First-principles data

Within HSE, SrNiO₃ (strontium nickelate) [Pnma] is found to have a calculated smallest direct band-gap energy Eg,dir of 3.32 eV. Within r²SCAN, the scandium zirconium carbide Sc₃Zr₆C₈ [P3̄m1] is found to have a net magnetic moment μ of 0.00 μ_B/atom. Within r²SCAN+rVV10, HgGaS2Cl [P21] is found to have a net magnetic moment μ of 0.00 μ_B/atom. the cadmium aluminum tin arsenide CdAl₃SnAs₅ [P2₁] was studied in r²SCAN+rVV10, where its net magnetic moment μ equals 0.00 μ_B/atom.